Calculated properties

[r2SCAN] SrRhGeSi₂ (space group No. 107): (ρλ)_c = 16.90 10⁻¹⁶ Ω m²
[PBEsol+DMFT] CrRh₂Sn (space group No. 139): largest long-lived d-shell local moment in the paramagnetic state = 3.509 μB, largest instantaneous d-electron local moment = 3.745 μB
[rVV10] CsHI2 (space group C2/c): polycrystalline shear wave velocity = 0.815 km/s, Debye temperature derived from elastic moduli = 77.37 K
[PBEsol] CaMg₃O₂S₂ (space group No. 5): formation energy per atom = -2.08 eV atom⁻¹
[PET-OMat-S (machine-learned potential)] Mn₅Si (space group No. 65), at 8 GPa: mean atomic volume = 10.6 Å^3/atom
[r2SCAN] TaIrSi (space group No. 216): average electron effective mass = 0.27 m_e
[SevenNet-0 (machine-learned potential)] TiInSeS (space group No. 160) (remark: without LO-TO splitting): highest Γ-point phonon frequency = 301 cm^-1
[r2SCAN] Sc₄Ag₄Al₃Ga (space group No. 44) (remark: doubtful: the cell and its end members may not have kept one structure): mixing energy relative to ScAgGa and ScAgAl in the P6̄m2 structure = -1.375 meV per atom
[PET-OMAD-S+D3(BJ) (machine-learned potential)] SiSSe (space group No. 46), biaxial ε∥ = +2%, (010) plane (remark: doubtful: it relaxed to a cell whose proportions differ from the given one's by over 8%): lowest optical phonon frequency at Γ (imaginary shown as negative) = 80.37 cm^-1
[r2SCAN] powellite (CaMoO₄): lattice parameter along the a axis = 5.236 Å, lattice parameter c = 11.39 Å, ρ = 4.253 g/cm^3, nearest-neighbor distance averaged over all atoms = 1.891 Å, average distance between Mo and its 4 nearest neighbours = 1.780 Å [measured: a = 5.223, c = 11.43 Å (scheelite type), density 4.256 g/cm³ (scheelite, 298 K, X-ray diffraction)]
[r2SCAN+rVV10] Sr₂Mn₂OSe₂F₂ (space group No. 139): calculated lowest direct bandgap = 1.579 eV
[r2SCAN] Mo₂Si₂C (space group No. 194): formation energy per atom = -0.05 eV atom⁻¹
[r2SCAN] MgGa₃ (space group No. 221): bulk modulus B = 60 GPa
[r2SCAN] CsLiSe (space group No. 129): one-third of the trace of the high-frequency dielectric tensor = 4.051, n_avg (long-wavelength limit, mean over directions) = 2.013, extraordinary minus ordinary refractive index = -0.061
[HISS] ordered Ta₀.₅Nb₀.₅Al₃ (space group No. 123): lowest optical phonon frequency at Γ (imaginary shown as negative) = -210.2 cm^-1
[LDA+SOC] IrPdO4 (space group Cmmm), +2.25% biaxial strain in the (001) plane: DOS near EF (about ±0.2 eV) = 0.817 states/eV per atom, largest local magnetic moment (spin contribution) = 0.000 μB
[r2SCAN+D3(BJ)] PdAgCu (space group P3m1): DOS near EF (about ±0.2 eV) = 0.368 states/eV per atom, avg. Fermi velocity vF = 7.971 10⁵ m/s, unscreened plasma energy averaged over polarisation directions = 6.828 eV, ab-plane unscreened plasma frequency = 7.020 eV, intraband plasma frequency ωp (E ∥ c) = 6.426 eV, directionally averaged resistivity–mean free path product = 9.252 10⁻¹⁶ Ω m²
[PBEsol] MgTiRuIr (space group No. 216), biaxial ε∥ = +1%, (111) plane: mean atomic volume = 14.5 Å^3/atom
[SevenNet-l3i5 (machine-learned potential)] Ba₂CuZn (space group No. 160): lowest optical phonon frequency at Γ (imaginary shown as negative) = 41.80 cm^-1
[LDA] Cs2PbCl3I (space group I4mm): calculated band-gap energy = 2.38 eV
[LAK] RuIr (space group P-6m2): formation energy per atom = -0.05 eV atom⁻¹
[PBEsol] Al2Ga2P2AsSb (space group Pmm2): G_VRH = 40.88 GPa, Hill Young's modulus EH = 103.1 GPa, maximum zone-centre vibrational frequency of the computational cell = 410.4 cm^-1, mixing energy relative to Ga₄P₂AsSb and Al₄P₂AsSb in the Pmm2 structure = 4.115 meV per atom, νH = 0.261, empirically estimated Vickers hardness = 6.173 GPa
[evGW@r2SCAN] BaMg₂P₂O₈ (space group No. 148): calculated band-gap energy = 9.20 eV
[rigid-ion Morse (force field)] Mg₃ZnGe₂O₈ (space group No. 166) (remark: without LO-TO splitting): highest Γ-point phonon frequency = 881 cm^-1
[r2SCAN] NiAu₃ (space group No. 139): in-plane ρλ product = 9.309 10⁻¹⁶ Ω m², (ρλ)_c = 8.953 10⁻¹⁶ Ω m²
[r2SCAN] ScPdP (space group P-62m): DOS near EF (about ±0.2 eV) = 0.145 states/eV per atom
[r2SCAN] AuBr (space group No. 141): calculated lowest direct bandgap = 2.360 eV
[PBEsol] In₂BP₃ (space group No. 44): G_VRH = 46.57 GPa, Hill Young's modulus EH = 118.2 GPa, νH = 0.269, empirically estimated Vickers hardness = 7.033 GPa, polycrystalline P-wave velocity = 5.630 km/s
[Buckingham (force field)] anatase TiO2 (space group I41/amd), +4.5% shear strain between [001] and [100]: strain energy = 1.860 meV per atom, stress in shear = 1.201 GPa
[PBEsol] KScMnCl₆ (space group No. 149): mean atomic volume = 27.6 Å^3/atom
[PBEsol] Li2B (space group R-3m), on the lattice of Mg2B: (ρλ)_c = 31.68 10⁻¹⁶ Ω m²
[r2SCAN] LaPd₄Zn (space group No. 65), biaxial ε∥ = -3%, (100) plane: mean atomic volume = 17.6 Å^3/atom